* hexagonal La2O3 (P-3m1), [1-100]–[0001] shear strain: +1.8%: DFT-r2SCAN mean NN distance 2.435 angstrom, shortest La nearest-neighbour distance 2.366 angstrom, d_max from La to its first coordination shell 2.760 angstrom
* NdHI2 (P63/mmc), [11-20]–[0001] shear strain: +0.75%: rVV10 mean NN distance 2.819 angstrom, shortest I nearest-neighbour distance 3.237 angstrom, d_max from I to its first coordination shell 3.241 angstrom
* In4Co (I4/m), lattice parameters set to Mg4Co values: DFT-r2SCAN mean NN distance 2.636 angstrom, mean In-site bond distance (CN = 2) 2.636 angstrom
* CaBa4Se3S2 (Cm), on the lattice of CaPb4Se3S2: DFT-r2SCAN mean NN distance 2.892 angstrom, mean Ba-site bond distance (CN = 6) 3.067 angstrom
* HfCo2Ag (P4/mmm), lattice parameters set to HfCo2Cu values: DFT-r2SCAN mean NN distance 2.595 angstrom, mean Ag-site bond distance (CN = 12) 2.632 angstrom
* PtZnAg2 (P4mm), lattice parameters set to PtAuAg2 values: DFT-r2SCAN mean NN distance 2.739 angstrom, mean Zn-site bond distance (CN = 12) 2.797 angstrom
* CsCl-type H4NF, [110]–[001] shear strain: +1.5%: DFT-HSE06 mean NN distance 1.159 angstrom, shortest N nearest-neighbour distance 1.032 angstrom, d_max from N to its first coordination shell 1.036 angstrom
* PbHfO3 (R3m), -2.25% biaxial strain in the (0001) plane, other dimensions held: DFT-HSE06 mean NN distance 2.088 angstrom, shortest Pb nearest-neighbour distance 2.449 angstrom, d_max from Pb to its first coordination shell 2.449 angstrom
* beta-GaS (P63/mmc), +3% uniaxial strain along [11-20], other dimensions held: r²SCAN+D3(BJ) mean NN distance 2.331 angstrom, shortest S nearest-neighbour distance 2.331 angstrom, d_max from S to its first coordination shell 2.350 angstrom
* tetragonal rutile SnO2, [100]–[001] shear strain: +4.5%: DFT-r2SCAN mean NN distance 2.052 angstrom, shortest Sn nearest-neighbour distance 2.052 angstrom, d_max from Sn to its first coordination shell 2.089 angstrom
* NaSr4B3N6 (Im-3m), lattice parameters set to NaBa4B3N6 values: DFT-r2SCAN mean NN distance 1.876 angstrom, mean Sr-site bond distance (CN = 6) 2.865 angstrom
* Nb3IrNi2 (P4/mmm), on the lattice of Nb3IrPt2: DFT-r2SCAN mean NN distance 2.817 angstrom, mean Ni-site bond distance (CN = 12) 2.827 angstrom